Computed values

Formula	System	Functional	Remark	Result
rearranged model of amorphous InGaZnO4 with OH termination in which fluorine replaces 5.2 OH groups per square nanometer	reaction OH(surface) + 1/2 F2(g) → F(surface) + 1/2 O2(g) + 1/2 H2(g), surface unit cell of 1.16 nm²	HSE06//r²SCAN+rVV10	not checked against measurements; one patch of a glass that a learned potential made	average reaction energy from zero to this coverage -0.51 eV
hydroxylated anatase TiO2(001) surface bearing 4.7 terminal OH/nm², after 3.1 OH/nm² were substituted by Br	reaction OH(surface) + 1/2 Br2(g) → Br(surface) + 1/2 O2(g) + 1/2 H2(g), surface unit cell of 1.28 nm²	RPBE//r²SCAN+rVV10	not checked against measurements	average reaction energy from zero to this coverage 1.93 eV
aluminum (100) surface, bare before adsorption, with 9.4 × 10¹⁴ O atoms/cm² adsorbed	reaction O(g) → O(surface), surface unit cell of 1.27 nm²	RPBE//r²SCAN+rVV10	r2SCAN+rVV10 missed its lab check; a rebuilt layer, which a real surface needn't reach	average reaction energy from zero to this coverage -7.13 eV
rearranged form of bare C54-TiSi2(001), after adsorbing 5.1 H per nm²	reaction 1/2 H2(g) → H(surface), surface unit cell of 1.57 nm²	r²SCAN+rVV10	not checked against measurements	average reaction energy from zero to this coverage -0.21 eV; ΔEr averaged over the coverage interval starting at 3.8 nm⁻² and ending at this coverage -0.18 eV
hydroxylated wurtzite ZnO(0001), with 5.6 bridging OH per nm², after adsorbing 3.7 HF per nm²	reaction HF(g) → HF(surface, split or whole), 1.08 nm² cell	rev-vdW-DF2//r²SCAN+rVV10	not checked against measurements; a rebuilt layer, which a real surface needn't reach; the polar slab has an unscreened field	average reaction energy from zero to this coverage -1.55 eV; ΔEr averaged over the coverage interval starting at 1.9 nm⁻² and ending at this coverage -1.45 eV
m-HfO2(-111), clean before modification, with 3.1 O nm⁻² converted to 2 F each	reaction O(surface) + F2(g) → 2 F(surface) + 1/2 O2(g), surface unit cell of 1.31 nm²	RPBE//r²SCAN+rVV10	not checked against measurements	average reaction energy from zero to this coverage -4.72 eV
O-adsorbed diamond(100) (θ = 15.8 O/nm², clean starting surface: 2×1, symmetric dimers)	reaction O(g) → O(surface), surface unit cell of 1.01 nm²	rev-vdW-DF2//r²SCAN+rVV10	r2SCAN+rVV10 missed its lab check on metals; a rebuilt layer, which a real surface needn't reach; r2SCAN+rVV10's magnetism here may be an artefact	average reaction energy from zero to this coverage -6.01 eV
iridium (111) surface, bare before adsorption, with 5.2 × 10¹⁴ Cl atoms/cm² adsorbed	reaction 1/2 Cl2(g) → Cl(surface), surface unit cell of 0.76 nm²	r²SCAN+rVV10	this method missed its lab check	average reaction energy from zero to this coverage -1.96 eV; ΔEr averaged over the coverage interval starting at 3.9 nm⁻² and ending at this coverage -1.85 eV
partially Br-substituted Si(111):H (one H per top Si atom, 2.6 H nm⁻² exchanged for Br)	reaction H(surface) + 1/2 Br2(g) → Br(surface) + 1/2 H2(g), surface unit cell of 1.15 nm²	RPBE//r²SCAN+rVV10	r2SCAN+rVV10 missed its lab check on metals	average reaction energy from zero to this coverage -1.16 eV
initially bare NiAl(110), after adsorbing 17.3 Br per nm²	reaction Br(g) → Br(surface), 0.92 nm² cell	r²SCAN+rVV10	this method missed its lab check; a rebuilt layer, which a real surface needn't reach	average reaction energy from zero to this coverage -2.59 eV
initially bare Cu(110), after adsorbing 11.2 Br per nm²	reaction HBr(g) → Br(surface) + 1/2 H2(g), 0.72 nm² cell	r²SCAN+rVV10	this method missed its lab check; a rebuilt layer, which a real surface needn't reach	average reaction energy from zero to this coverage -1.23 eV
initially bare α-Al2O3(0001), after replacing 0.7 O per nm² by 2 Br each	reaction O(surface) + Br2(g) → 2 Br(surface) + 1/2 O2(g), 1.37 nm² cell	r²SCAN+rVV10	not checked against measurements	average reaction energy from zero to this coverage -0.23 eV
ruthenium (0001) surface, bare before adsorption, with 5.3 × 10¹⁴ F atoms/cm² adsorbed	reaction 1/2 F2(g) → F(surface), surface unit cell of 0.76 nm²	rev-vdW-DF2//r²SCAN+rVV10	r2SCAN+rVV10 missed its lab check	average reaction energy from zero to this coverage -3.07 eV; ΔEr averaged over the coverage interval starting at 4.0 nm⁻² and ending at this coverage -2.99 eV
O adsorbed on clean Ge(100)-p(2×2) with tilted dimers, 3.1 atoms/nm²	reaction 1/2 O2(g) → O(surface), surface unit cell of 1.28 nm²	rev-vdW-DF2//r²SCAN+rVV10	r2SCAN+rVV10 missed its lab check on metals; a rebuilt layer, which a real surface needn't reach	average reaction energy from zero to this coverage -2.62 eV; ΔEr averaged over the coverage interval starting at 1.6 nm⁻² and ending at this coverage -2.80 eV
Cl-covered GaAs(110) at a coverage of 17.7 Cl atoms/nm², starting from the clean surface	reaction Cl(g) → Cl(surface), surface unit cell of 1.35 nm²	rev-vdW-DF2//r²SCAN+rVV10	r2SCAN+rVV10 missed its lab check on metals; a rebuilt layer, which a real surface needn't reach	average reaction energy from zero to this coverage -2.81 eV
AlN(10-10), initially unterminated, after 3.2 N/nm² were exchanged for 3 Br each	reaction N(surface) + 3/2 Br2(g) → 3 Br(surface) + 1/2 N2(g), surface unit cell of 0.93 nm²	r²SCAN+rVV10	not checked against measurements; a rebuilt layer, which a real surface needn't reach	average reaction energy from zero to this coverage -4.51 eV